First-principles data

revTPSS predicts that Mo2W3Al (Cm, #8) (remark: doubtful: it includes the strain energy of another functional's geometry) has an energy relative to the composition-weighted average of Mo5Al and W5Al in their C2/m forms of -9.429 meV per atom.